Relaxed structures from a DFT study of Nb on Si's site at the perfect screw dislocation in Si (Fd-3m)

They can include metastable forms and reference structures, such as a clean host or a free molecule. Learned potentials proposed many of the starting structures, and made any amorphous part.

The defect in the dipole's cell (NbSi575, net moment 1 μB), relaxed in r2SCAN:
576
Lattice="20.3435 -18.8596 1.9249 19.8426 18.8596 -1.9245 0 0 15.3992" pbc="T T T"
Si 28.892 9.803 -0.958
Si 13.278 8.982 -0.697
Si 26.662 9.051 -0.738
Si 13.275 6.623 -0.63
Si 15.502 9.774 -0.552
Si 24.413 13.002 -0.575
Si 17.761 5.875 -0.463
Si 24.44 5.916 -0.541
Si 19.981 6.68 -0.454
Si 19.973 9.037 -0.494
Si 22.195 9.84 -0.538
Si 15.502 12.131 -0.515
Si 22.189 12.199 -0.482
Si 17.721 12.932 -0.439
Si 17.789 3.521 -0.324
Si 17.702 15.288 -0.302
Si 19.912 16.102 -0.283
Si 13.567 -0.453 0.049
Si 26.729 -0.377 0.039
Si 15.731 0.364 -0.031
Si 39.047 0.384 0.016
Si 19.841 18.454 -0.034
Si 5.595 0.442 0.085
Si 32.435 0.254 0.189
Si 24.658 -3.502 0.391
Si 13.502 -2.814 0.36
Si 5.486 2.788 0.361
Si 34.516 3.471 0.408
Si 26.888 -2.708 0.53
Si 28.931 0.256 0.517
Si 11.317 -3.705 0.645
Si 32.291 2.639 0.578
Si 7.717 3.517 0.608
Si 11.306 -6.026 0.719
Si 7.712 5.894 0.7
Si 29.158 -6.618 0.818
Si 30.017 6.634 0.839
Si 30.019 9.002 0.914
Si 9.055 -6.695 1.044
Si 9.925 6.669 1.043
Si 9.925 9.038 0.958
Si 31.348 -5.768 1.138
Si 31.309 -3.343 1.145
Si 27.787 5.88 1.108
Si 27.788 3.519 1.158
Si 12.152 9.807 1.169
Si 25.548 9.837 1.228
Si 12.201 2.68 1.348
Si 14.405 5.85 1.34
Si 25.546 12.204 1.298
Si 6.762 -2.667 1.381
Si 16.63 6.645 1.436
Si 23.324 6.699 1.395
Si 16.624 9.001 1.389
Si 23.319 9.057 1.368
Si 18.846 9.804 1.431
Si 14.379 12.912 1.399
Si 4.544 -3.492 1.504
Si 33.58 -2.803 1.549
Si 25.565 2.756 1.51
Si 14.421 3.49 1.489
Si 21.103 5.9 1.476
Si 18.838 12.159 1.478
Si 21.056 12.964 1.467
Si 10.282 -0.551 1.605
Si 18.912 2.733 1.633
Si 21.125 3.543 1.607
Si 21.029 15.319 1.613
Si 23.341 -0.395 1.915
Si 2.191 0.414 1.913
Si 12.401 0.355 1.882
Si 18.985 0.382 1.898
Si 25.511 0.41 1.851
Si 33.614 -0.479 2.001
Si 16.777 -0.432 1.952
Si 6.673 -0.341 2.032
Si 35.787 0.374 1.977
Si 19.156 -16.124 2.192
Si 21.368 -15.307 2.208
Si 21.28 -3.544 2.205
Si 16.828 -2.786 2.184
Si 23.492 -2.733 2.25
Si 21.349 -12.951 2.336
Si 19.089 -6.702 2.337
Si 21.308 -5.897 2.346
Si 14.616 -3.594 2.29
Si 35.661 2.715 2.285
Si 4.36 3.574 2.288
Si 16.882 -12.223 2.38
Si 23.568 -12.145 2.409
Si 16.875 -9.864 2.426
Si 23.569 -9.787 2.439
Si 19.098 -9.059 2.382
Si 14.628 -5.95 2.421
Si 14.656 -13.027 2.475
Si 25.797 -6.621 2.511
Si 10.152 -2.776 2.513
Si 12.41 -9.105 2.623
Si 25.789 -8.976 2.575
Si 12.413 -6.753 2.63
Si 28.057 -3.486 2.582
Si 31.144 3.479 2.591
Si 28.036 -5.852 2.696
Si 8.811 2.871 2.655
Si 31.149 5.842 2.707
Si 8.707 0.563 2.933
Si 28.895 9.81 2.892
Si 7.934 -5.874 3.034
Si 28.787 0.509 2.953
Si 11.056 5.858 3.036
Si 32.491 -6.688 3.067
Si 28.9 2.828 3.071
Si 26.678 6.656 3.1
Si 13.27 9.015 3.146
Si 26.672 9.028 3.112
Si 7.945 -3.503 3.156
Si 30.275 -2.751 3.196
Si 11.059 3.49 3.18
Si 13.278 6.649 3.218
Si 24.443 5.914 3.311
Si 15.502 9.779 3.298
Si 22.192 9.833 3.308
Si 15.497 12.133 3.334
Si 24.409 12.992 3.262
Si 24.458 3.562 3.435
Si 17.754 5.868 3.384
Si 19.975 6.674 3.391
Si 19.969 9.031 3.353
Si 22.187 12.191 3.364
Si 17.717 12.936 3.412
Si 34.713 -3.597 3.461
Si 3.395 -2.722 3.487
Si 15.559 2.702 3.472
Si 22.244 2.76 3.549
Si 17.777 3.511 3.52
Si 36.926 -2.787 3.565
Si 17.695 15.291 3.551
Si 19.906 16.104 3.574
Si 3.237 -0.382 3.829
Si 26.732 -0.362 3.759
Si 36.919 -0.437 3.843
Si 15.601 0.358 3.827
Si 22.282 0.411 3.82
Si 13.377 -0.46 3.93
Si 20.094 -0.407 3.851
Si 5.402 0.434 3.903
Si 39.11 0.384 3.868
Si 19.846 18.453 3.86
Si 32.513 0.361 3.953
Si 22.493 -16.095 4.108
Si 17.948 -3.572 4.124
Si 20.16 -2.758 4.099
Si 18.036 -15.339 4.15
Si 24.632 -3.496 4.24
Si 13.487 -2.806 4.208
Si 30.404 -0.573 4.21
Si 5.471 2.794 4.214
Si 18.013 -12.985 4.284
Si 24.688 -12.931 4.337
Si 20.232 -12.179 4.271
Si 20.223 -9.822 4.31
Si 22.445 -9.019 4.35
Si 15.754 -6.73 4.333
Si 22.437 -6.661 4.297
Si 17.972 -5.927 4.256
Si 34.526 3.491 4.272
Si 13.537 -12.247 4.445
Si 15.756 -9.087 4.367
Si 24.659 -5.856 4.392
Si 26.853 -2.686 4.361
Si 32.306 2.688 4.42
Si 26.91 -12.147 4.506
Si 13.538 -9.894 4.504
Si 26.912 -9.792 4.516
Si 11.256 -3.532 4.459
Si 7.655 3.686 4.496
Si 11.264 -5.909 4.554
Si 7.668 6.005 4.569
Si 29.149 -6.682 4.686
Si 30.016 6.649 4.692
Si 29.141 -9.04 4.761
Si 9.928 9.026 4.818
Si 30.019 9.011 4.765
Si 9.05 -6.682 4.898
Si 9.92 6.669 4.892
Si 31.402 -6.018 5.008
Si 27.796 5.883 5.011
Si 31.416 -3.701 5.068
Si 27.793 3.518 5.092
Si 12.16 9.77 5.059
Si 25.539 9.845 5.063
Si 25.536 12.205 5.142
Si 6.771 -2.7 5.203
Si 12.21 2.653 5.226
Si 14.401 5.846 5.189
Si 23.318 6.701 5.241
Si 16.623 8.998 5.238
Si 23.315 9.057 5.215
Si 4.551 -3.509 5.342
Si 14.428 3.48 5.343
Si 21.097 5.902 5.323
Si 16.629 6.64 5.287
Si 18.847 9.803 5.28
Si 18.84 12.161 5.327
Si 14.383 12.905 5.258
Si 21.062 12.967 5.316
Si 33.599 -2.819 5.395
Si 25.568 2.78 5.37
Si 8.686 0.532 5.456
Si 18.904 2.735 5.478
Si 21.117 3.548 5.452
Si 21.038 15.324 5.46
Si 6.567 -0.375 5.738
Si 18.963 0.383 5.725
Si 25.64 0.436 5.67
Si 33.67 -0.467 5.77
Si 16.773 -0.434 5.755
Si 23.428 -0.379 5.759
Si 2.204 0.412 5.823
Si 35.832 0.357 5.808
Si 12.299 0.325 5.877
Si 19.167 -16.125 6.039
Si 16.822 -2.785 6.025
Si 21.378 -15.314 6.056
Si 14.613 -3.596 6.135
Si 21.282 -3.534 6.059
Si 23.496 -2.721 6.107
Si 35.678 2.699 6.127
Si 4.357 3.573 6.146
Si 21.356 -12.959 6.186
Si 16.887 -12.211 6.233
Si 19.1 -9.052 6.235
Si 19.091 -6.696 6.192
Si 21.31 -5.89 6.199
Si 14.666 -13.013 6.333
Si 23.574 -12.155 6.26
Si 16.879 -9.855 6.279
Si 23.565 -9.8 6.29
Si 14.631 -5.951 6.262
Si 12.407 -9.093 6.447
Si 25.792 -9.018 6.42
Si 12.408 -6.735 6.433
Si 25.784 -6.657 6.355
Si 28.002 -3.513 6.399
Si 8.819 2.757 6.364
Si 31.122 3.479 6.447
Si 28.009 -5.877 6.54
Si 10.163 -2.886 6.505
Si 31.137 5.847 6.557
Si 30.365 -0.599 6.69
Si 28.891 9.809 6.744
Si 10.265 -0.579 6.781
Si 7.919 -5.873 6.891
Si 30.253 -2.908 6.912
Si 11.039 5.851 6.886
Si 26.648 6.724 6.938
Si 32.508 -6.742 6.99
Si 7.916 -3.505 7.034
Si 28.899 2.763 7.024
Si 11.027 3.482 7.005
Si 13.277 8.981 7.016
Si 26.655 9.07 6.955
Si 13.275 6.622 7.076
Si 15.503 9.77 7.149
Si 24.416 12.996 7.118
Si 17.762 5.875 7.236
Si 24.434 5.926 7.159
Si 19.982 6.679 7.244
Si 19.974 9.036 7.205
Si 22.197 9.838 7.159
Si 15.501 12.125 7.188
Si 22.191 12.196 7.216
Si 34.714 -3.602 7.315
Si 3.413 -2.724 7.331
Si 15.578 2.711 7.33
Si 24.441 3.573 7.287
Si 17.719 12.932 7.264
Si 36.921 -2.79 7.425
Si 22.231 2.766 7.395
Si 17.791 3.521 7.376
Si 17.697 15.288 7.404
Si 19.908 16.101 7.421
Si 32.382 0.305 7.629
Si 22.267 0.413 7.634
Si 13.569 -0.451 7.749
Si 3.37 -0.381 7.698
Si 20.066 -0.405 7.684
Si 26.63 -0.384 7.69
Si 36.87 -0.443 7.718
Si 15.734 0.367 7.671
Si 39.059 0.381 7.734
Si 19.832 18.452 7.687
Si 5.594 0.439 7.791
Si 20.15 -2.755 7.948
Si 28.74 0.547 7.906
Si 22.488 -16.094 7.971
Si 18.044 -15.341 7.998
Si 17.939 -3.565 7.972
Si 18.016 -12.987 8.131
Si 20.233 -12.181 8.118
Si 22.434 -6.666 8.147
Si 17.965 -5.922 8.107
Si 24.632 -3.509 8.087
Si 13.504 -2.811 8.06
Si 5.484 2.785 8.065
Si 34.52 3.466 8.103
Si 24.689 -12.931 8.198
Si 20.223 -9.825 8.158
Si 15.753 -9.083 8.219
Si 22.443 -9.022 8.199
Si 15.746 -6.726 8.185
Si 24.656 -5.867 8.238
Si 26.851 -2.706 8.224
Si 32.302 2.639 8.227
Si 13.526 -12.231 8.294
Si 11.319 -3.703 8.345
Si 7.716 3.513 8.312
Si 26.904 -12.13 8.405
Si 13.525 -9.867 8.352
Si 26.906 -9.78 8.396
Si 11.307 -6.023 8.419
Si 7.71 5.889 8.406
Si 29.14 -6.677 8.534
Si 30.016 6.661 8.545
Si 29.141 -9.038 8.614
Si 30.024 9.022 8.62
Si 9.056 -6.691 8.743
Si 9.923 9.027 8.672
Si 27.761 6.001 8.845
Si 9.924 6.661 8.75
Si 31.365 -5.935 8.867
Si 31.361 -3.581 8.927
Si 27.744 3.684 8.9
Si 12.153 9.786 8.901
Si 25.545 9.847 8.929
Si 12.202 2.681 9.05
Si 14.406 5.851 9.046
Si 25.545 12.21 8.997
Si 6.763 -2.67 9.08
Si 16.632 6.645 9.137
Si 23.322 6.704 9.098
Si 16.625 9.001 9.091
Si 23.318 9.061 9.069
Si 18.847 9.803 9.131
Si 14.377 12.907 9.101
Si 4.546 -3.497 9.2
Si 33.578 -2.828 9.24
Si 25.561 2.794 9.21
Si 14.422 3.492 9.191
Si 21.102 5.901 9.178
Si 18.839 12.159 9.18
Si 21.058 12.963 9.166
Si 10.284 -0.55 9.304
Si 18.914 2.735 9.337
Si 21.127 3.545 9.312
Si 21.029 15.317 9.312
Si 25.484 0.439 9.53
Si 33.466 -0.489 9.563
Si 23.324 -0.381 9.61
Si 35.684 0.344 9.648
Si 2.185 0.412 9.625
Si 12.403 0.356 9.583
Si 18.989 0.385 9.609
Si 16.781 -0.429 9.657
Si 6.676 -0.343 9.733
Si 19.156 -16.126 9.895
Si 21.367 -15.309 9.912
Si 21.277 -3.539 9.905
Si 16.831 -2.783 9.887
Si 23.486 -2.721 9.949
Si 21.347 -12.954 10.038
Si 19.089 -6.701 10.039
Si 21.308 -5.893 10.048
Si 14.619 -3.589 9.991
Si 35.647 2.691 9.978
Si 4.359 3.576 9.992
Si 16.883 -12.223 10.078
Si 23.565 -12.15 10.111
Si 16.877 -9.864 10.127
Si 23.563 -9.792 10.141
Si 19.098 -9.058 10.083
Si 14.632 -5.945 10.122
Si 14.659 -13.03 10.168
Si 25.783 -6.633 10.21
Si 10.154 -2.775 10.213
Si 12.415 -9.093 10.324
Si 25.781 -8.986 10.276
Si 12.417 -6.744 10.331
Si 28.014 -3.512 10.262
Si 31.149 3.467 10.26
Si 28.016 -5.872 10.394
Si 28.779 0.561 10.375
Si 8.812 2.87 10.357
Si 31.158 5.835 10.395
Si 8.71 0.562 10.634
Si 28.895 9.821 10.599
Si 7.936 -5.872 10.735
Si 28.9 2.854 10.727
Si 11.057 5.856 10.742
Si 32.491 -6.715 10.83
Si 30.242 -2.846 10.834
Si 26.66 6.717 10.83
Si 26.663 9.071 10.832
Si 7.947 -3.502 10.857
Si 11.059 3.488 10.883
Si 13.28 6.646 10.93
Si 13.272 9.011 10.868
Si 24.44 5.927 11.019
Si 15.504 9.782 11
Si 22.193 9.834 11.01
Si 15.497 12.137 11.038
Si 24.41 12.991 10.965
Si 24.461 3.572 11.144
Si 17.755 5.868 11.086
Si 19.976 6.674 11.093
Si 19.971 9.031 11.055
Si 22.188 12.191 11.065
Si 17.716 12.939 11.113
Si 34.705 -3.603 11.163
Si 3.396 -2.726 11.186
Si 15.561 2.701 11.173
Si 17.779 3.512 11.223
Si 36.912 -2.787 11.269
Si 22.249 2.764 11.257
Si 17.692 15.295 11.251
Si 19.904 16.105 11.271
Si 26.776 -0.326 11.381
Si 3.242 -0.384 11.531
Si 36.823 -0.437 11.542
Si 15.603 0.358 11.53
Si 22.308 0.416 11.539
Si 19.829 18.455 11.546
Si 13.378 -0.459 11.631
Si 20.113 -0.401 11.563
Si 32.412 0.288 11.608
Si 5.406 0.435 11.604
Si 39.047 0.379 11.57
Si 30.255 -0.656 11.659
Si 22.492 -16.096 11.812
Si 17.954 -3.569 11.826
Si 20.166 -2.754 11.804
Si 18.024 -15.351 11.852
Si 24.647 -3.473 11.93
Si 13.489 -2.804 11.909
Si 5.473 2.796 11.915
Si 18.007 -12.994 11.983
Si 24.688 -12.928 12.039
Si 20.228 -12.181 11.972
Si 20.223 -9.822 12.011
Si 15.756 -6.728 12.034
Si 22.445 -6.652 11.998
Si 17.974 -5.924 11.958
Si 26.864 -2.639 12.046
Si 34.509 3.463 11.968
Si 13.54 -12.246 12.136
Si 15.758 -9.086 12.067
Si 22.446 -9.012 12.052
Si 24.667 -5.835 12.091
Si 32.282 2.632 12.093
Si 26.91 -12.142 12.209
Si 13.54 -9.892 12.203
Si 26.912 -9.785 12.219
Si 11.258 -3.528 12.159
Si 7.657 3.69 12.196
Si 11.266 -5.903 12.255
Si 7.671 6.01 12.269
Si 29.142 -6.664 12.392
Si 30.024 6.642 12.379
Si 29.138 -9.025 12.466
Si 9.929 9.04 12.518
Si 30.024 9.008 12.463
Si 9.052 -6.674 12.602
Si 9.922 6.679 12.593
Si 31.371 -5.945 12.736
Si 27.804 5.887 12.7
Si 31.343 -3.604 12.824
Si 27.82 3.519 12.762
Si 12.152 9.806 12.765
Si 25.535 9.858 12.784
Si 6.772 -2.699 12.902
Si 12.211 2.651 12.927
Si 14.405 5.839 12.892
Si 23.316 6.703 12.948
Si 16.625 9 12.938
Si 23.314 9.06 12.92
Si 25.533 12.214 12.854
Si 4.552 -3.51 13.042
Si 14.43 3.474 13.044
Si 21.097 5.903 13.027
Si 16.63 6.641 12.987
Si 18.849 9.804 12.98
Si 18.843 12.161 13.025
Si 14.38 12.915 12.959
Si 21.063 12.968 13.014
Si 33.574 -2.846 13.091
Si 25.596 2.784 13.068
Si 8.688 0.533 13.156
Si 18.907 2.735 13.181
Si 21.119 3.548 13.156
Si 21.039 15.325 13.157
Si 6.571 -0.374 13.437
Si 18.97 0.383 13.43
Si 25.749 0.444 13.365
Si 33.519 -0.518 13.507
Si 16.779 -0.435 13.457
Si 23.504 -0.366 13.468
Si 35.713 0.35 13.521
Si 2.194 0.414 13.514
Si 12.297 0.324 13.577
Si 19.157 -16.128 13.74
Si 16.824 -2.786 13.726
Si 21.372 -15.313 13.757
Si 14.614 -3.596 13.835
Si 21.299 -3.527 13.761
Si 23.519 -2.712 13.808
Si 35.655 2.693 13.833
Si 4.359 3.58 13.844
Si 21.358 -12.954 13.886
Si 16.878 -12.224 13.93
Si 19.098 -9.054 13.935
Si 19.095 -6.695 13.892
Si 21.316 -5.884 13.899
Si 14.654 -13.032 14.025
Si 23.579 -12.141 13.96
Si 16.876 -9.863 13.978
Si 23.581 -9.779 13.989
Si 14.631 -5.951 13.962
Nb 30.553 0.426 14.037
Si 12.409 -9.093 14.145
Si 25.81 -8.975 14.118
Si 12.409 -6.735 14.132
Si 25.822 -6.599 14.053
Si 28.1 -3.36 14.072
Si 8.82 2.758 14.062
Si 31.145 3.459 14.144
Si 28.05 -5.763 14.233
Si 10.162 -2.885 14.206
Si 31.146 5.841 14.245
Si 30.266 -2.314 14.501
Si 10.264 -0.579 14.483
Si 7.918 -5.869 14.594
Si 28.959 2.597 14.608
Si 11.04 5.853 14.582
Si 26.661 6.696 14.639
Si 32.488 -6.691 14.701
Si 7.916 -3.502 14.736
Si 11.028 3.484 14.703
Si 34.708 -3.593 15.019
Si 3.414 -2.723 15.029
Si 15.578 2.707 15.03
Si 24.455 3.561 14.985
Si 36.917 -2.787 15.124
Si 22.24 2.761 15.095
Si 22.299 0.409 15.33
Si 3.37 -0.378 15.387
Si 20.087 -0.405 15.381
Si 36.852 -0.438 15.396
Si 20.157 -2.755 15.646
Si 22.49 -16.091 15.668
Si 18.029 -15.35 15.698
Si 17.943 -3.565 15.671
Si 18.008 -12.993 15.83
Si 20.228 -12.183 15.816
Si 22.443 -6.661 15.845
Si 17.966 -5.922 15.806
Si 24.695 -12.921 15.896
Si 20.224 -9.826 15.857
Si 15.752 -9.086 15.917
Si 22.446 -9.018 15.897
Si 15.746 -6.728 15.884
Si 24.668 -5.858 15.938
Si 13.532 -12.238 15.989
Si 13.524 -9.872 16.049
Si 26.91 -12.111 16.102
Si 26.919 -9.755 16.09
Si 29.151 -8.993 16.306
